Calculated properties

With DFT (PBEsol), we obtain for NaLiCd3O4 (Cm) a calculated band gap of 0.51 eV.
With r2SCAN meta-GGA, we obtain for TaCsOBr₃Cl (P1, No. 1) a calculated band gap of 2.73 eV.
With WC, we obtain for PtScLiSi (F4̄3m, No. 216) (-2% (001) biaxial strain) a calculated band gap of 1.16 eV.
In the lab, ZnSnAs2 (I-42d) shows a band gap of 0.7 eV. Calculations on chalcopyrite zinc tin diarsenide (I4̄2d, No. 122) with HSE12s yield a calculated band gap of 0.79 eV.